First-principles data

GGA-PBEsol run on Pt4InHf5 in C2/m finished: polycrystalline longitudinal sound velocity = 3.617 km s⁻¹, aggregate shear-wave velocity VS = 1.573 km s⁻¹, elastic Debye temperature θD = 192.9 K
PBEsol+SOC run on Pt2Cu5Ni in I4/mmm finished: electronic density of states near the Fermi level (within about 0.4 eV) = 0.870 states/eV per atom
r²SCAN run on MoNbN in P4/nmm, +2% equibiaxial strain in (001), other strain components zero finished: lowest zone-centre optic mode frequency (negative when imaginary) = 133.0 1/cm
r²SCAN+rVV10 run on CdCoS2 in P-4m2 (remark: not the ground state) finished: mass density = 4.865 g cm⁻³, average distance from each atom to its closest neighbor = 2.494 angstrom, a = 4.346 angstrom, lattice constant c = 4.255 angstrom, mean Cd-site bond distance (CN = 4) = 2.494 angstrom
HSE run on CuGePSe in R3m, on the lattice of CuGePS (remark: without LO-TO splitting) finished: highest phonon wavenumber at q = 0 (without LO–TO splitting) = 427 1/cm
GGA-PBEsol run on Al2ZrZn3Ir6 in Immm, +1.5% equibiaxial strain in (100), other strain components zero (remark: without LO-TO splitting) finished: highest phonon wavenumber at q = 0 (without LO–TO splitting) = 307 1/cm
GGA-PBEsol run on Zr2N2O in I4/mmm finished: lowest zone-centre optic mode frequency (negative when imaginary) = 163.2 1/cm, one-third of the trace of the high-frequency dielectric tensor = 5.899, directionally averaged lattice thermal conductivity κL at 300 K = 22.73 W m-1 K-1, κL perpendicular to c at 300 K = 27.15 W m-1 K-1, isotropic average of the lattice thermal conductivity tensor at 300 K in the absence of isotopic disorder = 23.07 W m-1 K-1, mean long-wavelength refractive index = 2.429
GGA-PBEsol run on SiCO4 in C2221 finished: calculated band gap = 6.4 eV
HSE run on PtW in Pmma finished: Fermi-surface average of vF = 6.375 10⁵ m/s
DD-RSH-CAM run on SrRa3S4 in Cmmm finished: calculated direct band gap = 4.039 eV
r²SCAN run on SnCdCu2Se2Te2 in Fmm2 finished: mass density = 5.856 g cm⁻³, average distance from each atom to its closest neighbor = 2.530 angstrom, a = 8.555 angstrom, b-axis length = 8.589 angstrom, lattice constant c = 11.91 angstrom, mean Cd-site bond distance (CN = 4) = 2.754 angstrom
AM05 run on PdVS2 in R-3m finished: enthalpy of formation = -0.7 eV/atom